Within WC, Zr2AlSi2 in Immm is found to have an electronic density of states near the Fermi level (within about 0.2 eV) of 0.448 states/eV per atom.
PtSn2S5Se in P3m1 was studied in r2SCAN+D3(BJ) (remark: without LO-TO splitting), where its ω_max(Γ) equals 364 cm⁻¹.